Calculated properties

SiMe3F adsorbed on bare monoclinic ZrO2(-111), adsorbed as the whole molecule, 0.75 per square nanometre / r²SCAN+rVV10 (remark: at best metastable, as a reacted form is lower in r2SCAN+rVV10) / Q$_{Bader}$(adsorbate), net 0.00 e / vacuum level shift ΔE$_{vac}$ due to adsorption -0.82 eV
wurtzite gallium mononitride, As–H defect pair ($\mathrm{As_{N}}$–$\mathrm{H_{i}}$), charge 0, spin 1/2, about Cs symmetry, nucleus: Ga with 1 H at 1.82 Å and 3 N at 1.96 to 1.97 Å, with the most spin / r²SCAN on HSE06 geometries (remark: this charge is never the stable one; the isotropic part lacks core polarization; in a test radical the isotropic part was over 25% off the all-electron value) / ⁶⁹Ga isotropic hyperfine coupling 2322 MHz / ⁶⁹Ga anisotropic hyperfine parameter b (A∥ = a + 2b) 96.1 MHz
interstitial hydrogen near the Si$_{3}$N$_{4}$/Si(111) heterointerface, 0.8 Å from interface 2 on the amorphous Si$_{3}$N$_{4}$ side, Fermi level at the Si VBM, H$_{2}$ molecules as reference, 1 N neighbours (q = +1), 1 Si neighbours (q = -1) / HSE (remark: one site in one model; not checked against measurements) / formation energy of the defect with charge q = +1 -0.12 eV / formation energy of the defect with charge q = -1 1.30 eV
interstitial H near the interface of amorphous La2O3 on amorphous SiO2, 4.2 Å into the amorphous SiO2 from interface 1, bonded to 1 O at charge +1, bonded to 1 Si at charge -1, Fermi level at the VBM of amorphous La2O3, against H2 molecules / HISS (remark: one site in one model; not checked against measurements) / formation energy of the defect with charge q = 0 2.26 eV
model 2 of the a-HfO$_{2}$/a-SiO$_{2}$ interface with a nearby O vacancy and added N, at a depth of 0.3 Å in amorphous HfO$_{2}$ from interface 1 / r²SCAN (remark: one site in one model; a metastable level in HSE06; the glass itself may hold the carrier; a nearby site is lower; a lower state of another sort isn't counted; the same calculation in HSE06 missed its lab check) / defect level (+3/+2) above E$_{V}$ of a-HfO$_{2}$ 0.17 eV
perovskite-phase SrZrO$_{3}$ with 1 bismuth and 1 sodium co-substituted for strontium in every 8 formula units, lowest-energy configuration found, zero stress, space group P1 / GGA-PBEsol (remark: not checked against measurements; functionals give different space groups) / softest optical mode frequency at Γ (40 atoms per cell, LO-TO splitting not included) 42 1/cm / frequency of the highest zone-center optical mode (40 atoms per cell, no LO/TO splitting) 776 1/cm
pristine GaP(110), reaction In(CH3)3(g) → In(CH3)2* + CH3* (dissociative adsorption; In(CH3)2 goes to the P atom and CH3 to the Ga atom) at two bonded surface atoms (bare Ga and bare P), 1.25 nm² surface cell / r²SCAN+rVV10 (remark: this method missed its lab check on barriers; a lower path may exist; no saddle was found) / forward energy barrier from the beginning of the minimum-energy path 0.00 eV
hexagonal lanthanum sesquioxide (space group P$\bar{3}$m1), Si–vacancy defect pair ($\mathrm{Si_{La}}$–$\mathrm{V_{La}}$), charge -1, spin 1/2, about C1 symmetry, nucleus: La with 7 O at 2.36 to 2.88 Å, 4.56 Å from the atom with the most spin / PBEsol on HSE06 geometries (remark: this charge is never the stable one) / site spin magnetisation (Voronoi-cell integration) 0.007 electrons
a-In–Ga–Zn–O with cation ratio In:Ga:Zn = 1:3:6, O atom (bonded to 1 In, 2 Ga and 1 Zn; 3.03 Å from the defect) at an O vacancy holding one H (charge -1; as H on metal; the missing O was bonded to 2 Ga and 1 Zn; nearest metals Ga at 1.7 Å, Zn at 1.9 Å, Ga at 2.5 Å, Zn at 3.2 Å and Ga at 3.3 Å) / r²SCAN (remark: not checked against measurements; a learned potential made the glass; it may ionize in a larger cell; metals trap two of the electrons, and in HSE06 such forms are almost never as stable as charge +1; without the cell's charged background, about 0.2 eV higher per unit of positive charge; with the core hole its sign may differ) / initial-state chemical shift of the O 1s binding energy from its mean in the defect-free film -0.24 eV / initial-state O 1s core-level binding energy shift relative to the same atom in the defect-free structure -0.06 eV
tungsten(IV) sulfide (WS$_{2}$) (space group P6$_{3}$/mmc), 2H phase, stretched in the [10$\bar{1}$0] direction, transverse and shear stresses relaxed / optB88-vdW / true stress in tension at 15% strain 21.5 GPa / true stress in tension at 17.5% strain 23.3 GPa / true stress in tension at 20% strain 24.7 GPa / true stress in tension at 22.5% strain 25.8 GPa / true stress in tension at 25% strain 26.5 GPa / true stress in tension at 27.5% strain 26.5 GPa
the aqueous cleavage of the Si-Si bond of SiH(OH)-SiH2 in the ring SiH(OH)(SiH2)5 (a cluster model of amorphous silicon) by HF2⁻, 3 further explicit waters, etchant at 1 mol/L, associative path / ωB97M-V/SMD//B3LYP-D4 (remark: this method missed its lab check) / Gibbs free energy barrier at 25 °C (largest rise from the reactants or any preceding minimum) 51.6 kJ/mol / per-bond log10 TST rate (rate in s⁻¹) for 1 M etchant at T = 25 °C 3.8 / log_10 of the per-bond second-order Eyring rate constant (M⁻¹ s⁻¹) at 25 °C in the dilute limit 3.8
amorphous SrTiO3, reaction Sr-O + H2 → Sr-H + H-O of one molecule with one Sr-O bond, at one 2.54 Å bond picked for a low transition state, with the attacked Sr bonded to 7 O, and the leaving O to 1 Ti and 3 Sr at angles of 100°, 104° and 146° to the bond / transition-state theory on r²SCAN+rVV10 (remark: not checked against measurements; a learned potential made the glass; other bonds change too; the search is unsure in glasses with a metal; reducing the cations instead may be far more favourable; includes the molecule's move from another atom, where it may react more easily; the attacked bond doesn't fully break; no tunnelling or back reaction) / log10 of the rate constant in s⁻¹ from the pre-reaction complex at 400 °C 11.2 / log10 of the rate constant in s⁻¹ from the pre-reaction complex at 900 °C 11.7